First-principles data

* MgCd₂S₂Se (100) [Imm2], slab thickness = 4.1 Å: HSE06 hybrid DFT mean distance to the nearest neighbour 2.434 Å, distance between the film's outermost nuclei 4.635 Å, shortest distance between two atoms 2.361 Å
* HgTlCl (100) [P4/nmm], slab thickness = 6.5 Å: r2SCAN meta-GGA mean distance to the nearest neighbour 3.017 Å, distance between the film's outermost nuclei 4.875 Å, shortest distance between two atoms 2.760 Å
* Pt₈PdAl₂ (001) [C2/m], slab thickness = 5.9 Å: r2SCAN meta-GGA mean distance to the nearest neighbour 2.592 Å, distance between the film's outermost nuclei 5.186 Å, shortest distance between two atoms 2.520 Å
* Y₂Pd₂In, slab cut parallel to the (100) plane, t ≈ 8 Å, outermost Pd atoms replaced with Cu: DFT (PBEsol) mean distance to the nearest neighbour 2.733 Å, height between the outermost atoms 6.119 Å, distance from a replaced site to the nearest atom of the rest of the film 2.621 Å
* BaSr₂Fe₂O₆ (101) [I4/mmm], slab thickness = 3.8 Å: r2SCAN meta-GGA (remark: not the ground state) mean distance to the nearest neighbour 2.077 Å, distance between the film's outermost nuclei 3.278 Å, shortest distance between two atoms 1.858 Å
* CaAuAs (112̄0) [P6̄m2], slab thickness = 6.5 Å: r2SCAN meta-GGA mean distance to the nearest neighbour 2.673 Å, distance between the film's outermost nuclei 4.835 Å, shortest distance between two atoms 2.497 Å
* ZnAlSbTe (112̄0) [R3m], slab thickness = 4.3 Å: HSE06 hybrid DFT mean distance to the nearest neighbour 2.603 Å, distance between the film's outermost nuclei 2.825 Å, shortest distance between two atoms 2.591 Å
* Mn₂Fe₂Co (010) [Fmmm], slab thickness = 7.9 Å: DFT (PBEsol) mean distance to the nearest neighbour 2.349 Å, distance between the film's outermost nuclei 6.016 Å, shortest distance between two atoms 2.315 Å
* Ti2Zn5Si [Pbam], (100) surface, 5.5 Å film: DFT (PBEsol) mean distance to the nearest neighbour 2.500 Å, distance between the film's outermost nuclei 4.744 Å, shortest distance between two atoms 2.459 Å
* Ag₂HgGeSe₂Te₂ (110) [Fmm2], slab thickness = 6.1 Å: r2SCAN meta-GGA mean distance to the nearest neighbour 2.491 Å, shortest distance between two atoms 2.296 Å
* Co2NiAl4 [R3m], (11-20) surface, 5.4 Å film: r2SCAN meta-GGA mean distance to the nearest neighbour 2.396 Å, distance between the film's outermost nuclei 4.388 Å, shortest distance between two atoms 2.310 Å
* IrRh2Ni2Al5 [R3m], (11-20) surface, 8.3 Å film: r2SCAN meta-GGA mean distance to the nearest neighbour 2.478 Å, distance between the film's outermost nuclei 6.434 Å, shortest distance between two atoms 2.405 Å
* MoSSe [R3m], two-dimensional structure, 2-layer slab: HSE06+D3 mean distance to the nearest neighbour 2.427 Å, height between the outermost atoms 9.533 Å, mean spacing of the layers 6.274 Å
* TiPt2Cu [I4/mmm], (100) surface, 3.9 Å film: r2SCAN meta-GGA mean distance to the nearest neighbour 2.599 Å, distance between the film's outermost nuclei 2.237 Å, shortest distance between two atoms 2.578 Å
* MgNb2Ir2 [P4/mbm], (100) surface, 15.3 Å film: r2SCAN meta-GGA mean distance to the nearest neighbour 2.699 Å, distance between the film's outermost nuclei 13.87 Å, shortest distance between two atoms 2.598 Å
* Ti₂Ni₃Si₄ (110) [Cmce], slab thickness = 9.4 Å: r2SCAN meta-GGA mean distance to the nearest neighbour 2.329 Å, distance between the film's outermost nuclei 8.803 Å, shortest distance between two atoms 2.199 Å
* V₂WSi₆ (001) [C222], slab thickness = 19.1 Å: r2SCAN meta-GGA mean distance to the nearest neighbour 2.473 Å, distance between the film's outermost nuclei 17.20 Å, shortest distance between two atoms 2.414 Å
* ZrAgAl [Cmcm], (110) surface, 9.1 Å film: r2SCAN meta-GGA mean distance to the nearest neighbour 2.708 Å, distance between the film's outermost nuclei 8.282 Å, shortest distance between two atoms 2.578 Å
* HfZr₂Cr₂N₅ (001) [C2/m], slab thickness = 9.8 Å: DFT (PBEsol) mean distance to the nearest neighbour 2.056 Å, distance between the film's outermost nuclei 8.762 Å, shortest distance between two atoms 1.982 Å
* Ba₂MgAsSb (100) [Cmc2₁], slab thickness = 9.5 Å: HSE06 hybrid DFT mean distance to the nearest neighbour 2.932 Å, distance between the film's outermost nuclei 8.089 Å, shortest distance between two atoms 2.558 Å
* SrMgAu (010) [Pnma], slab thickness = 8.9 Å: r2SCAN meta-GGA mean distance to the nearest neighbour 2.899 Å, distance between the film's outermost nuclei 6.893 Å, shortest distance between two atoms 2.740 Å
* Ca₂PtP (010) [Amm2], slab thickness = 6.4 Å: r2SCAN meta-GGA mean distance to the nearest neighbour 2.646 Å, distance between the film's outermost nuclei 4.680 Å, shortest distance between two atoms 2.269 Å
* Hf₂Ti₃Ge₄ (010) [P2₁/c], slab thickness = 13.7 Å: r2SCAN meta-GGA mean distance to the nearest neighbour 2.595 Å, distance between the film's outermost nuclei 12.56 Å, shortest distance between two atoms 2.524 Å
* ZrTa₈Nb₂ (001) [C2/m], slab thickness = 7.1 Å: r2SCAN meta-GGA mean distance to the nearest neighbour 2.757 Å, distance between the film's outermost nuclei 6.080 Å, shortest distance between two atoms 2.718 Å
* In₂Ga₂P₃As (112̄0) [P3m1], slab thickness = 6.0 Å: HSE06 hybrid DFT mean distance to the nearest neighbour 2.425 Å, distance between the film's outermost nuclei 4.794 Å, shortest distance between two atoms 2.304 Å
* zinc tantalate (ZnTa₂O₆) [Imm2], (100) surface plane, slab thickness = 8.4 Å: HSE06 hybrid DFT mean distance to the nearest neighbour 1.872 Å, distance between the film's outermost nuclei 8.256 Å, shortest distance between two atoms 1.805 Å
* CdZn₄S₃Te₂ (010) [Imm2], slab thickness = 8.1 Å: HSE06 hybrid DFT mean distance to the nearest neighbour 2.402 Å, distance between the film's outermost nuclei 7.373 Å, shortest distance between two atoms 2.287 Å
* rutile-type iridium dioxide (100), slab thickness = 6.7 Å: DFT (PBEsol) mean distance to the nearest neighbour 1.951 Å, distance between the film's outermost nuclei 6.513 Å, shortest distance between two atoms 1.947 Å
* LaScAl₂ (110) [P4/mmm], slab thickness = 5.0 Å: r2SCAN meta-GGA mean distance to the nearest neighbour 3.011 Å, distance between the film's outermost nuclei 3.228 Å, shortest distance between two atoms 2.908 Å
* NbMo₅ (010) [C2/m], slab thickness = 8.9 Å: r2SCAN meta-GGA mean distance to the nearest neighbour 2.660 Å, distance between the film's outermost nuclei 6.810 Å, shortest distance between two atoms 2.643 Å
* Ta₃NbC₂N₂ (112̄0) [P6̄m2], slab thickness = 6.0 Å: r2SCAN meta-GGA mean distance to the nearest neighbour 2.089 Å, distance between the film's outermost nuclei 4.397 Å, shortest distance between two atoms 2.012 Å
* RhPt₂Ni₂Al₅, slab cut parallel to the (110) plane, ca. 8 Å thick, in the ordered crystal's own setting, outermost Pt sites occupied by Ir: DFT (PBEsol) mean distance to the nearest neighbour 2.487 Å, height between the outermost atoms 6.772 Å, distance from a replaced site to the nearest atom of the rest of the film 2.473 Å